With DFT-PBEsol, we obtain for Sc2GeC (R3m) a Debye temperature ΘD from the average sound velocity of 501.0 K.